Q: What does HSE06 on r2SCAN geometries give for an In atom (bonded to 5 O and 1 H; to 6 O without the defect; 2.35 Å from the defect) at an O vacancy with one H 3.4 Å away (charge -1; as H on metal; the missing O was bonded to 3 In and 1 Ga; the metals nearest to the vacant site are Ga at 1.5 Å, Zn at 1.9 Å, Ga at 2.2 Å, Zn at 3.2 Å and Ga at 3.3 Å) in a-InGaZnO4 (remark: such values missed their lab check, which had only other elements; a learned potential made the glass; metals trap two of the electrons, and in HSE06 such forms are almost never as stable as charge +1)?
A: The quadrupole coupling C_Q of ¹¹⁵In is -196 MHz.

Task: estimate the DFT-PBEsol result for the band of the Si-O stretch of O bonded to Hf and Si (mixed with the Si-O stretch of OH bonded to Si; antisymmetric Hf-O stretch of O bonded to Hf and Si; the lower in wavenumber of 2 such; one mode per cell) at the reacting site after the step O-H* + O-HfCl3* → (O)2HfCl2* + HCl (earlier: HfCl4 binds at O-H and loses Cl as HCl) on amorphous SiO2 surface carrying 4.1 × 10¹⁴ OH/cm² (1.5 nm² cell) (remark: not checked against measurements; one small patch, and a learned potential made the glass; the product may have lower forms; rough, from few k-points).
Answer: infrared intensity (per cell, summed over both in-plane directions) 770 km/mol

Q: What does optB88-vdW on rescaled r2SCAN+rVV10 geometries give for cleavage on the (0001) plane of Sb2Te3 (space group R-3m) (tetradymite structure, cut between atomic planes 2.98 Å apart, with Te outermost on both sides) (remark: not checked against measurements)?
A: The peak traction (in rigid separation, estimated at r2SCAN+rVV10's peak opening) is 1.29 GPa.

Task: estimate the r2SCAN on HSE06 geometries result for a substitutional Cl impurity at the C site paired with a substitutional N impurity at the C site in 4H-SiC (4H polytype, charge +1, spin 1/2, on the hexagonal site of C and the hexagonal site of C, about C1 symmetry, nucleus: Cl with 3 Si at 2.21 to 2.43 Å, part of the defect, 2.43 Å from the atom with the most spin) (remark: the isotropic part lacks core polarization; in a test radical the isotropic part was over 25% off the all-electron value).
Answer: isotropic ³⁵Cl hyperfine coupling a 47.0 MHz and axial ³⁵Cl hyperfine coupling b (A∥ = a + 2b) 1.84 MHz

Task: estimate the RPBE on rescaled r2SCAN geometries result for the N–N interstitial–interstitial complex in cubic Rh (space group Fm-3m) (108-site supercell) (remark: not checked against measurements).
Answer: binding energy (of the most stable configuration found, positive if they attract) -0.012 eV

Task: estimate the DFT-PBEsol result for a substitutional Al impurity at the B site paired with a substitutional C impurity at the B site in h-BN (space group P63/mmc) (at the measured lattice, charge -1, C1 symmetry) (remark: the defect's name may not fit its relaxed structure).
Answer: bond length C-N (the shortest at the defect) 1.318 Å

Q: What does RPBE//rev-vdW-DF2 give for the surface reaction RuCl2(CO)3* → RuCl(CO)3* + Cl* on CsCl-type RuSi (110), Ru/Si-terminated, carrying 5.1 Cl per nm² beforehand (0.97 nm² cell) (remark: the surface itself rearranges; an adsorbed state may be short-lived; the layer rearranges into a higher form than its reference, and a lower one may exist; the reactant is unbound in this method, so this means little)?
A: The activation barrier from the adsorbed reactant is 0.07 eV.

Task: estimate the ωB97M-V/C-PCM//B3LYP-D4 result for HF2⁻-mediated Ge–O bond scission in the GeO2 model cluster Ge(OGeH3)2(OH)-OGeH3 in water (3 further explicit waters, etchant at 1 mol/L, associative path) (remark: this method missed its lab check; no saddle was found, so a constrained structure stands in for it).
Answer: Gibbs energy of the third transition state relative to the separated reactants (Ge-O breaks, 25 °C) 33.9 kJ/mol

Task: estimate the r2SCAN+rVV10 result for the removal of one surface atom as SiBr4(g) on initially bare CoSi2(111), ending in a Si-Co-Si trilayer, after adsorbing 16.4 Br per nm² (1.10 nm² cell) (remark: not checked against measurements; a rebuilt layer, which a real surface needn't reach; an upper bound; r2SCAN+rVV10's magnetism here may be an artefact).
Answer: removal energy (at the easiest site found, with any ligands taken from the surface) 0.88 eV

Q: What does HSE06 on r2SCAN geometries give for an In atom (bonded to 5 O at 2.06 to 2.24 Å) in a-InGaZnO (In:Ga:Zn = 1:1:4) (defect-free, quenched sample 5) (remark: such values missed their lab check, which had only other elements; a learned potential made the glass)?
A: The quadrupole coupling C_Q of ¹¹⁵In is -206 MHz.

Q: What does r2SCAN on r2SCAN+rVV10 geometries give for the reaction S-S + HBr → S-Br + H-S of one molecule with one S-S bond in GeS2 (amorphous) (at one 2.06 Å bond picked for a low product, with the attacked S bonded to 1 S and 1 Ge, and the leaving S to 1 S and 1 Ge at an angle of 114° to the bond) (remark: the same calculation in r2SCAN+rVV10 missed its lab check on reaction energies; a learned potential made the glass)?
A: The reaction energy (from the free gas and the empty glass, negative if favourable) is -0.38 eV.

Task: estimate the TASK on r2SCAN+rVV10 geometries result for a shorted metal-ferroelectric-metal structure of Pca2_1 Hf0.5Zr0.5O2(001) with O-terminated RuO2(100) as top and bottom electrodes (8 cation planes thick, ordered alloy, rutile RuO2 strained to fit the film, abrupt single-domain model, polarization counted from cubic fluorite, with 1/2 O added and 1/2 H added for each outermost cation at its top interface) (remark: not checked against measurements; sensitive to spin; such voltages were far off in lab checks, mostly with the wrong sign).
Answer: built-in voltage (top electron barrier minus bottom, at zero displacement field) 1.28 V

Task: estimate the RPBE//r2SCAN+rVV10 result for the etch step *Ru + *OH + HBr(g) → *Ru-Br + H2O(g) (HBr turning OH into H2O; once the site has reacted with 1 HBr) on clean RuO2(110) (1.18 nm² cell) (remark: not checked against measurements; a better way to the gas may need less; its electronic state is in doubt; no saddle was found; r2SCAN+rVV10's magnetism here may be an artefact).
Answer: overall barrier (largest rise from any state to a later one, desorption included) 1.38 eV

Q: What does DFT-PBEsol give for an α-In2Se3-structured AlGaS2Se monolayer ordered S-Al-Se-Ga-S from its bottom face (the polar form is the one with its fourfold metal below, in a form with sixfold metals and the middle anion centred (AbCaB), on its own relaxed lattice) (remark: not checked against measurements)?
A: The energy relative to the polar form is -154.48 meV per 5-atom cell.

Task: estimate the r2SCAN+rVV10 result for a parallel-plate capacitor of wurtzite-type Al0.67Sc0.33N(0001) with both W(110) plates grounded (10 cation planes thick, ordered alloy with zigzag chains of the rarer cation, bcc W strained to fit the film, abrupt single-domain model, at the interface that the polarization points away from) (remark: not checked against measurements).
Answer: areal density of contacts from the film's N to the electrode's W 18.1 per nm², shortest length of contacts from the film's N to the electrode's W 2.06 Å, mean length of contacts from the film's N to the electrode's W 2.31 Å, areal density of contacts from the film's Al to the electrode's W 18.1 per nm², shortest length of contacts from the film's Al to the electrode's W 2.68 Å and mean length of contacts from the film's Al to the electrode's W 3.05 Å

Task: estimate the DFT-r2SCAN result for the H interstitial paired with the H interstitial in zinc-blende CdTe (charge 0, D2d symmetry, atom: one of the defect's two H, with 1 H as neighbours).
Answer: on-site force constant (stiffest axis, with all other atoms held) 33.8 eV/Å², on-site force constant (middle axis, with all other atoms held) 0.71 eV/Å², on-site force constant (softest axis, with all other atoms held) 0.27 eV/Å² and harmonic zero-point energy with H less that with D 52 meV

Task: estimate the DFT-r2SCAN result for Ti substituting for Al at the coincidence interface of NiAl(110) with N-terminated wurtzite AlN(000-1) (substituting for Al 0.8 Å from the interface plane, one solute atom per 0.93 nm², matched at 8:11 surface cells, rotated by 12.4°, AlN strained by 3.7% and -2.7%) (remark: not checked against measurements; an idealized interface, with no sites tried inside the AlN).
Answer: segregation energy from a substitutional site in bulk NiAl (negative if bound) -0.19 eV

Q: What does transition-state theory on RPBE with r2SCAN+rVV10's prefactor give for Ge/NiSi(010) (single adatom, clean surface, Pnma setting with b shortest) (remark: the same calculation in r2SCAN+rVV10 missed its lab check on barriers; probably depends on the cell's size; the thin slab distorts; the surface is metastable, as it has a lower form)?
A: The rate per path of hopping in the easiest direction (25 °C) is 2.5 s⁻¹, the rate per path of hopping in the easiest direction (100 °C) is 680 s⁻¹, the rate per path of hopping in the easiest direction (250 °C) is 410000 s⁻¹ and the rate per path of hopping in the easiest direction (400 °C) is 1.4e+07 s⁻¹.

Task: estimate the HISS result for substitutional Hf on an Ga site near the amorphous Al2O3/amorphous InGaZnO4 interface (0.4 Å into the amorphous InGaZnO4 from interface 2, at a site bonded to 5 O, Fermi level at the VBM of amorphous InGaZnO4, against hcp Hf and α-Ga) (remark: one site in one model; a hybrid's energy for a metal is a doubtful reference; not checked against measurements).
Answer: formation energy (charge +1) -8.37 eV

Task: estimate the r2SCAN on HSE06 geometries result for Mo on Zr's site in monoclinic ZrO2 (space group P21/c) (charge 0, spin 1, about C1 symmetry, nucleus: Zr with 7 O at 2.05 to 2.28 Å, 3.43 Å from the atom with the most spin) (remark: hardly checked against measurements for such a metal; the isotropic part is numerically unsure by about 3 MHz; the isotropic part lacks core polarization; in a test radical the isotropic part was over 25% off the all-electron value).
Answer: isotropic ⁹¹Zr hyperfine coupling a -4.14 MHz

Task: estimate the r2SCAN on HSE06 geometries result for a substitutional B impurity at the Al site paired with a substitutional Li impurity at the Al site in wurtzite AlN (charge 0, spin 1, about C1 symmetry, nucleus: N with 1 B at 1.61 Å, 2 Al at 1.96 to 1.98 Å and 1 Li at 2.33 Å, with the most spin).
Answer: quadrupole coupling eQVzz/h of ¹⁴N 4.57 MHz and net spin on the atom (in its Voronoi cell) 0.735 electrons

Q: What does LAK on r2SCAN geometries give for an O atom (bonded to 2 In, 1 Ga and 1 Zn; 3.85 Å from the defect) at interstitial H (charge -1; as a hydroxyl; nearest metals Ga at 2.5 Å, Ga at 2.5 Å, Ga at 2.8 Å, In at 2.8 Å and In at 3.0 Å) in a-InGaZnO (In:Ga:Zn = 1:2:1) (remark: such values missed their lab check; a learned potential made the glass; it may ionize in a larger cell; metals trap two of the electrons, and in HSE06 such forms are almost never as stable as charge +1; includes a lasting rearrangement of the glass)?
A: The quadrupole coupling C_Q of ¹⁷O is -2.64 MHz.

Task: estimate the HSE06 on r2SCAN geometries result for a Ga atom (bonded to 4 O at 1.82 to 1.89 Å) in a-Ga-Zn-O (cation ratio Ga:Zn = 1:1) (defect-free, quenched sample 8) (remark: such values missed their lab check; a learned potential made the glass).
Answer: quadrupole coupling C_Q of ⁷¹Ga 19.2 MHz

Task: estimate the harmonic transition-state theory on rev-vdW-DF2 result for breakdown of MoO2(CH3)I already adsorbed on molybdenum (111) into MoO2I* and CH3* (remark: this method missed its lab check on barriers).
Answer: log10 of the forward rate constant in s⁻¹ (200 °C) 12.5, log10 of the forward rate constant in s⁻¹ (300 °C) 12.6 and log10 of the forward rate constant in s⁻¹ (400 °C) 12.7